DFT results

We ran DFT-PBE on BaSrGe₂O₆ (P4/mmm, #123) (remark: doubtful) and found that its DOS within ~0.2 eV of E_F is 0.040 states/eV per atom. When an isolated sheet of H₂FeO₂ (+0.5% equibiaxial in-plane strain) is calculated with MACE-MPA-0 (machine-learned potential) (remark: without LO-TO splitting), the highest optical phonon frequency at Γ is 3793 cm^-1. When BiSbSe₃ (R3m, #160) is calculated with PBE+D3(BJ), the compression modulus is 40 GPa. When an isolated sheet of MoS₂ (+2.4% equibiaxial in-plane strain) is calculated with PET-OMat-S (machine-learned potential), the E_strain is 15.87 meV per atom and the avg. in-plane σ_2D (tension > 0) is 3.479 N/m. We ran MACE-MPA-0 (machine-learned potential) on Ca4Te3Se (Pm-3m) and found that its frequency of the lowest Γ-point optical mode (negative values denote imaginary frequencies) is 56.41 cm^-1. When Ga3Al2PAs4 (R3m) is calculated with DFT-r2SCAN, the calculated minimum direct band gap is 1.148 eV. When β-BeO is calculated with GW (G0W0 from PBE), the calculated minimum direct band gap is 9.836 eV. When BeO (P63mc) is measured, the band gap is 10.6 eV. When Hg8S7Se (P3m1) is calculated with DFT (LDA), the theoretical density is 7.888 g cm⁻³, the mean nearest-neighbour distance is 2.527 Å, the a-axis length is 4.139 Å, the c-axis lattice parameter is 27.07 Å and the mean Hg-site bond distance (CN = 4) is 2.536 Å. We ran DFT-r2SCAN on BaCaNb2O6 (P4/mmm) (at 10 GPa) and found that its a-axis length is 3.986 Å, its c-axis lattice parameter is 7.958 Å, its theoretical density is 6.031 g cm⁻³ and its mean nearest-neighbour distance is 2.141 Å. We ran DFT-HSE06 on ZrSe₂ (P3̄m1, #164) (remark: doubtful: the step to a band edge, which was taken from another method's bands, may not hold here) and found that its calculated band gap is 0.63 eV. Measurements on it find a band gap of 1.1 eV (1T). When W₂Re (Fmmm, #69) is calculated with DFT-r2SCAN, the cell volume per atom is 15.6 A^3/atom. When TaSbO₅ (Pm, #6) is calculated with MACE-MPA-0 (machine-learned potential) (remark: doubtful), the cell volume per atom is 14.2 A^3/atom.